Computed values

* Cu-Zn-Al compound Cu6Zn6Al [I4/mmm]: r²SCAN net magnetic moment μ 0.00 μ_B/atom
* Ag2 As1 Sc3 Te4 [R-3m]: r²SCAN+rVV10, at 300 K with vibrations V(300 K) from r2SCAN with phonon contributions 25.13 Å3/atom
* Zn2SiTe4 [I-4]: r²SCAN net magnetic moment μ 0.00 μ_B/atom
* As1 Se1 Y1 [Cmce]: r²SCAN E_f -1.65 eV atom⁻¹